We ran r²SCAN+rVV10 on Ag3Hg2In3Te8 (space group P-4, #81) and found that its mass density is 6.43 g/cc, its signed distance to the hull of all other phases (positive above) is 3 meV per atom and its E_coh is 2.72 eV per atom.
When La3AgO (space group Cmcm, #63) is calculated with DFT-r2SCAN, the mass density is 6.97 g/cc and the E_coh is 4.80 eV per atom.
When SrThBr6 (space group Pmma, #51) is calculated with r²SCAN+rVV10, the bulk elastic modulus is 29 GPa.
We ran DFT (LDA) on TaNb2Au (space group Cmmm, #65) and found that its modulus of elasticity in shear is 64 GPa and its Young's modulus is 175 GPa.
We ran r²SCAN+rVV10 on CsScW2O8 (space group P-3m1, #164) and found that its modulus of elasticity in shear is 21 GPa and its Young's modulus is 53 GPa.
We ran DFT-r2SCAN on Ag3Au4 (space group Immm, #71) and found that its computed band gap Eg is 0.00 eV.
When double perovskite Ca2InTaO6 is calculated with r²SCANh, the optical permittivity ε_opt is 3.97, the wavenumber of the lowest optical phonon at the Γ point is 87 cm^-1 and the highest zone-centre vibrational frequency including the LO shift is 810 cm^-1.
We ran DFT-r2SCAN on Sc2Ti2O7 (space group Fd-3m, #227) and found that its optical permittivity ε_opt is 5.88, its wavenumber of the lowest optical phonon at the Γ point is -121 cm^-1 and its highest zone-centre vibrational frequency including the LO shift is 837 cm^-1.
We ran DFT-r2SCAN on AgSeCN (space group R3m, #160) and found that its r2SCAN electron-phonon coupling constant λ at a doping of 0.1 holes per atom is 0.32, its logarithmic average phonon frequency ω_log at 0.1 holes per atom in r2SCAN is 5.3 meV, its anisotropic Tc at a doping of 0.1 holes per atom (r2SCAN) is 0.0 K and its superconducting Tc at 0.1 holes/atom (r2SCAN) is 0.0 K.
We ran DFT-r2SCAN on CaMg2F6 (space group P42/mnm, #136) and found that its magnetization M is 0.00 μ_B/atom.
We ran harmonic phonons (r²SCAN, with PBEsol+U's Born charges) on Y6FeSi2S14 (space group P3) and found that its lowest zone-center optical phonon frequency from r2SCAN (imaginary modes shown as negative) is 61 cm^-1, its largest vibrational wavenumber at the Brillouin-zone centre (r2SCAN, LO shift omitted) is 564 cm^-1, its lowest cell-doubling phonon frequency (r2SCAN, negative if imaginary) is 42 cm^-1, its largest imaginary phonon frequency (r2SCAN, given as negative, 0 if none) is 0 cm^-1, its phonon cutoff frequency from r2SCAN is 576 cm^-1 and its first moment of the normalized r2SCAN phonon density of states is 227 cm^-1.
We ran r²SCAN+U on BiNiO4 (space group I41md, #109) and found that its MFP above which phonons contribute half of κL at 300 K from the Boltzmann transport equation with r²SCAN+U is 35.9 nm, its Γ_4ph/Γ_total of heat-carrying phonons at 300 K (r2SCAN+U, BTE) is 6.0 % and its relative increase in r²SCAN+U κph at T = 300 K with isotope scattering switched off is 0.43 %.
When ZrGe (space group Pnma) is calculated with DFT-r2SCAN, the electron–phonon coupling constant times mean square phonon energy (r2SCAN, including any spin–orbit correction) is 60 meV² and the ωln is 18.8 meV.
When Zr5Al4 (space group P63/mcm, #193) is calculated with DFT-r2SCAN, the spectral bandwidth of optical hyperbolicity is 0.00 eV, the metric chroma (C*) is 5, the L* colour parameter is 77, the a* (CIE 1976 L*a*b*) is 1, the color coordinate b* is 5 and the minimum plasma energy over polarizations is 2.21 eV.
When Ca2NiGaO5 (space group Ima2, #46) is calculated with DFT-r2SCAN, the magnetization M is 0.11 μ_B/atom.
When TaWSi4 (space group P4/mmm) is calculated with r²SCAN, from the optical spectrum, the ωp,intra is 3.98 eV.
When SrCa4O5 (space group C2/m, #12) (temperature: 300, carriers: electrons, doping: 19) is calculated with AMSET in r²SCAN with spin-orbit coupling, the electron mobility at 300 K (AMSET) is 54 cm² V⁻¹ s⁻¹, the Seebeck coefficient calculated with AMSET at 300 K and an electron concentration of 10¹⁹ cm⁻³ is -277 μV/K and the AMSET-calculated power factor (PF) at 300 K, maximised over electron concentration is 19.4 μW/(cm K²).
When OsAl3 (space group P42/mnm, #136) is calculated with DFT-HSE06, the computed band gap Eg is 0.85 eV.
We ran DFT-r2SCAN on the (100) surface of Na2WO4 (space group Fd-3m, #227) and found that its E_vac − E_VBM is 6.70 eV.
We ran DFT-r2SCAN on TmRu (space group Pm-3m, #221) and found that its mean atomic volume is 18.4 Å^3/atom.
When LuYO2(O2) (space group Cm, #8) is calculated with DFT-r2SCAN, the r2SCAN electronic dielectric constant is 3.92.
We ran DFT-r2SCAN on Li5CuAl2 (space group Pbam, #55) and found that its bulk elastic modulus is 35 GPa.
We ran DFT-r2SCAN on Na4GaAl2Si3O12I (space group Cc, #9) and found that its modulus of elasticity in shear is 29 GPa and its Young's modulus is 74 GPa.
When NdIn3(BO3)4 (space group R32, #155) is calculated with DFT-HSE06 (remark: 4f levels left out), the computed band gap Eg is 5.24 eV.
When AgZn3GaS5 (space group P1, #1) is calculated with r²SCAN+rVV10, the maximum M2 (longitudinal acoustic mode) is 2.37 10⁻¹⁵ s³/kg, the maximum Brillouin figure of merit n⁷p²/(ρv) is 138.2 10⁻⁹ m² s/kg, the mean refractive index change per unit pressure is 1.78 10⁻³ per GPa and the largest stress-optical coefficient is 20 per TPa.
When Ca3ErPd4 (space group P4/mmm) is calculated with DFT-r2SCAN, the modulus of elasticity in shear is 28 GPa and the Young's modulus is 73 GPa.
We ran DFT-r2SCAN on La2Ru2Si2C (space group C2/m, #12) (element: C) and found that its average screening-induced shift of the carbon 1s level is -1.45 eV.
We ran HSE06+D3 on Mg(OH)Cl (space group P63mc, #186) and found that its computed band gap Eg is 6.03 eV.
We ran strained cells' stresses (r²SCAN+rVV10) on Ga4SnSb2Te (space group I-4, #82) (temperature: 900, bands: hse06, carriers: electrons, doping: 19) and found that its longitudinal modulus M passed to AMSET is 92 GPa.
We ran DFT-r2SCAN on K3Nb3O6(BO3)2 (space group P31m, #157) and found that its modulus of elasticity in shear is 49 GPa and its Young's modulus is 130 GPa.
When YThN2 (space group P4/mmm, #123) is calculated with DFT-r2SCAN, the electrical resistivity at 300 K is 13.1 μΩ·cm.
We ran DFT-r2SCAN on AlTi3N2 (space group P63/mmc, #194) and found that its mass density is 4.64 g/cc, its signed distance to the hull of all other phases (positive above) is 15 meV per atom, its E_coh is 6.04 eV per atom and its density of states at the Fermi level is 0.49 per eV per atom.